formula  space group  system  functional  remark  result
Cd5SeS4  R3m, rhombohedral  vacant sulfur site (VS), 3a position (0, 0, 0.25), optimal growth conditions for forming this defect  r2SCAN+rVV10 with HSE06 band edges  further charges may be stable  formation energy (charge +2, Fermi level at VBM) -0.32 eV; formation energy (charge 0, Fermi level at VBM) 1.28 eV
L21 Pd2TiIn  -  (100) face, outermost layer half a layer of Pd, subsurface TiIn  DFT-r2SCAN  -  Pd surface-atom displacement along the outward normal, referenced to the slab center -0.13 Å
double perovskite Ba2ScSbO6  -  vacant oxygen site (VO)  r2SCAN with HSE06 band edges  further charges may be stable  unpaired electron count at charge +2 0.00; unpaired electron count at charge +1 1; unpaired electron count at charge 0 0.00
Ba3Al3As5  R-3c, rhombohedral  magnesium-for-aluminum substitution (MgAl), on the 18e position, fractional coordinates 0.27, 0, 0.25  r2SCAN+rVV10 with HSE06 band edges  -  (0/1−) acceptor level above the valence band 0.14 eV; (0/1−) acceptor level below the conduction band 1.81 eV
ε-FeSi  P213  neutral Fe vacancy, Fe-rich  DFT-r2SCAN  -  formation energy before geometry optimization 1.56 eV; change in total magnetization 2.2 μB
ZrMoP  P-62m, hexagonal  (11-20) face, outermost layer half a layer of Mo, subsurface Mo and, on the other side, outermost layer half a layer of Mo, subsurface 3 P  DFT-r2SCAN  -  surface energy averaged over both terminations 2.56 J/m²; mean tensile surface stress averaged over in-plane directions 1.9 N/m
Mg2CdS3  Fdd2, orthorhombic  (010) face, outermost layer MgCdS2, subsurface S  DFT-r2SCAN  -  ESS − EV (filled surface states) 0.11 eV; isotropic surface stress f (tensile positive) 0.0 N/m
SrZr(PO4)2  P-1, triclinic  strontium-on-zirconium antisite (SrZr)  r2SCAN with HSE06 band edges  further charges may be stable  unpaired electron count at charge -1 1; unpaired electron count at charge -2 0.00
ZnBe3Se4  P-43m, cubic  interstitial selenium (Se_i)  r2SCAN with HSE06 band edges  further charges may be stable  (2+/0) transition level above the valence band 0.53 eV; (2+/0) transition level below the conduction band 3.03 eV; (0/2−) transition level above the valence band 3.10 eV; (0/2−) transition level below the conduction band 0.46 eV
HfP2S6  Fdd2  S vacancy, site 16b at 0.01 0.22 0.99, in the growth that favours it most  r2SCAN+rVV10 with HSE06 band edges  further charges may be stable; From another starting structure this defect rearranged the whole cell, so a lower form exists, its energies are upper limits, and its levels may be wrong  E_form (EF at midgap) 0.90 eV
LaB2C2  P4/mbm, tetragonal  single silver impurity atom  DFT-r2SCAN  it replaces La; with a chemical potential of -1.74 eV for the replaced atom  enthalpy of solution from the pure element 2.74 eV
Cu2MgSiTeSe3  Cm, monoclinic  (001) face, outermost layer half a layer of Cu, subsurface 2 Se and, on the other side, outermost layer half a layer of Cu, subsurface TeSe  DFT-r2SCAN  -  surface energy averaged over both terminations 0.31 J/m²; mean tensile surface stress averaged over in-plane directions 0.0 N/m